1. orthorhombic Sr5Pd2In (space group #69), La_Sr (3-fold site), 1 in every 20 substituted: r2SCAN lattice constant a 11.81 Å, lattice constant b 11.86 Å, lattice constant c 15.40 Å, mean distance from the doped site to its 3 nearest neighbours 3.021 Å, change in volume per atom -0.305 %
2. monoclinic PdAl3 (space group #11), Si_Al (3-fold site), 1 in every 36 substituted: PBEsol lattice constant a 3.239 Å, lattice constant b 8.245 Å, lattice constant c 4.905 Å, mean distance from the doped site to its 3 nearest neighbours 2.601 Å, change in volume per atom -0.109 %
3. tetragonal LaPd2Al4Si (space group #129): r2SCAN lattice constant a 5.978 Å, lattice constant c 8.286 Å
4. defect chalcopyrite manganese selenogallate, Ge_Ga (site 2 of 2), 10% Ge-doped: r2SCAN lattice constant a 5.690 Å, lattice constant c 10.94 Å, mean distance from the doped site to its 4 nearest neighbours 2.531 Å, change in volume per atom 0.424 %
5. trigonal ZrNi8Zn3 (space group #156): r2SCAN lattice constant a 4.703 Å, lattice constant c 7.655 Å
6. monoclinic Pb3SeTe2 (space group #15): r2SCAN lattice constant a 7.856 Å, lattice constant b 13.63 Å, lattice constant c 7.861 Å, density 7.999 g/cm³, mean distance to the nearest neighbour 3.152 Å, β of the conventional cell 109.5 °
7. V6IrAu (space group Pm-3): r2SCAN lattice constant a 4.794 Å, density 10.47 g/cm³, mean distance to the nearest neighbour 2.422 Å, mean distance from V to its 14 nearest neighbours 2.786 Å
8. Ni2AgIn2 (space group P3m1): r2SCAN lattice constant a 4.304 Å, lattice constant c 5.277 Å, density 8.922 g/cm³, mean distance to the nearest neighbour 2.578 Å, shortest distance between two atoms 2.529 Å
9. trigonal V4Cr2Mn3 (space group #164): r2SCAN lattice constant a 4.033 Å, lattice constant c 7.490 Å
10. trigonal InGaPSb (space group #156), Ge_Ga, 25% Ge-doped: r2SCAN lattice constant a 4.277 Å, lattice constant c 6.949 Å, mean distance from the doped site to its 4 nearest neighbours 2.619 Å, change in volume per atom 1.120 %
11. trigonal Be3Zn3SeTe5 (space group #156), Au_Be (site 1 of 3), 1 in every 9 substituted: r2SCAN lattice constant a 4.110 Å, lattice constant c 20.51 Å, mean distance from the doped site to its 4 nearest neighbours 2.676 Å, change in volume per atom 1.343 %
12. orthorhombic In5PAsSb3 (space group #44): r2SCAN lattice constant a 4.485 Å, lattice constant b 4.485 Å, lattice constant c 31.64 Å, density 5.454 g/cm³, mean distance to the nearest neighbour 2.717 Å, shortest distance between two atoms 2.630 Å
13. tetragonal ordered CaIn2.5Ga0.5 (space group #139), Sn_In (next to 4 Ca, 2 Ga and 6 In), 1 in every 20 substituted: r2SCAN lattice constant a 6.506 Å, lattice constant c 9.394 Å, mean distance from the doped site to its 12 nearest neighbours 3.282 Å, change in volume per atom 0.209 %
14. orthorhombic Ca4PdN2 (space group #63), Sc_Ca (4-fold site), 1 in every 16 substituted: r2SCAN lattice constant a 3.631 Å, lattice constant b 11.97 Å, lattice constant c 12.42 Å, change in volume per atom -1.208 %
15. orthorhombic CuCoNiO4 (space group #74), Cl_O (next to 1 Co, 1 Cu and 2 Ni), 1 in every 16 substituted: r2SCAN lattice constant a 5.739 Å, lattice constant b 5.868 Å, lattice constant c 8.099 Å, mean distance from the doped site to its 4 nearest neighbours 2.241 Å, change in volume per atom 4.682 %
16. WMoS4, sheet: r2SCAN lattice constant a 3.183 Å, lattice constant b 5.514 Å, height between the outermost atoms 3.114 Å
17. orthorhombic Ag2SnTiS4 (space group #31): r2SCAN lattice constant a 9.055 Å, lattice constant b 6.610 Å, lattice constant c 6.393 Å
18. tetragonal ordered Ga0.8Al0.2As (space group #119): r2SCAN lattice constant a 4.010 Å, lattice constant c 28.34 Å
19. monoclinic Zr2Ta3Si4 (space group #14): r2SCAN lattice constant a 6.855 Å, lattice constant b 6.850 Å, lattice constant c 6.699 Å, density 9.366 g/cm³, mean distance to the nearest neighbour 2.564 Å, β of the conventional cell 109.2 °
20. ScZr3Zn8 (space group P3m1): r2SCAN lattice constant a 5.229 Å, lattice constant c 8.349 Å
21. Rb2MgHF3, (100) slab, approximately 10 Å in thickness, {100}-oriented with respect to the parent tetragonal axes: PBEsol lattice constant a 4.071 Å, lattice constant b 13.77 Å, height between the outermost atoms 8.210 Å
22. trigonal LaYCu2O4 (space group #164), S_O (site 2 of 2), 1 in every 16 substituted: r2SCAN lattice constant a 3.721 Å, lattice constant c 11.48 Å, mean distance from the doped site to its nearest neighbour 2.003 Å, change in volume per atom 2.856 %
23. triclinic Rh6Ni5 (space group #2): PBEsol lattice constant a 4.471 Å, lattice constant b 5.749 Å, lattice constant c 5.762 Å, density 11.28 g/cm³, mean distance to the nearest neighbour 2.541 Å, mean distance from Rh to its 12 nearest neighbours 2.588 Å
24. trigonal SrCaCu2As2 (space group #164), Si_As, 1 in every 8 substituted: r2SCAN lattice constant a 4.180 Å, lattice constant c 8.359 Å, mean distance from the doped site to its 3 nearest neighbours 2.342 Å, change in volume per atom 0.284 %